Simulation summary

[HSE06 on r2SCAN geometries] amorphous oxide of In and Zn in the atomic ratio 1:1, Zn atom (bonded to 5 O; to 4 O without the defect; 2.87 Å from the defect) at interstitial H (charge +1; as a hydroxyl; nearest metals Zn at 2.4 Å, In at 2.5 Å, Zn at 2.6 Å, In at 2.7 Å and Zn at 2.7 Å) (remark: such values missed their lab check; a learned potential made the glass; includes a lasting rearrangement of the glass): C_Q (e²qQ/h) of ⁶⁷Zn = -9.4 MHz
[PBEsol ΔSCF on r2SCAN+rVV10 geometries] adsorbate-free Ru (0001) facet, N atom (in N2; bonded to N, and to Ru of the surface) of reacted N2O (split into N2 (on Ru) and O (on Ru)), surface coverage 0.99 nm⁻² (remark: other products may be lower): N 1s binding energy (referenced to the Fermi level, calibrated to one measured line) = 400.31 eV
[r2SCAN] alpha-aluminum oxide, interstitial Mo atom, lowest-energy configuration for each charge state (remark: not checked against measurements): ε(+2/+1) − E_v = 4.37 eV, pressure coefficient of the (+2/+1) transition level relative to the valence band maximum = -9 meV/GPa, ∂(E_CBM − ε(+2/+1))/∂P = 59 meV/GPa
[HSE06] germanium-I, O on a lattice site, lowest-energy configuration for each charge state: ε(-1/-2) − E_v = 0.59 eV, pressure coefficient of the (-1/-2) transition level relative to the valence band maximum = 20 meV/GPa, ∂(E_CBM − ε(-1/-2))/∂P = 31 meV/GPa